DFT results

1. AuC2Sc3 (#194): r²SCAN average Bader volume per Sc atom 10.1 Å³, average Bader volume per Au atom 27.8 Å³, average Bader volume per C atom 17.8 Å³
2. As4Fe4NaSr (#65): r²SCAN average Bader volume per Na atom 10.2 Å³, average Bader volume per Sr atom 19.5 Å³, average Bader volume per Fe atom 13.0 Å³, average Bader volume per As atom 28.6 Å³
3. AlInMoO6 (#102): r²SCAN average Bader volume per In atom 11.3 Å³, average Bader volume per Al atom 3.2 Å³, average Bader volume per Mo atom 8.4 Å³, average Bader volume per O atom 12.5 Å³
4. NiPdRh (#107): r²SCAN average Bader volume per Ni atom 10.5 Å³, average Bader volume per Rh atom 14.5 Å³, average Bader volume per Pd atom 14.8 Å³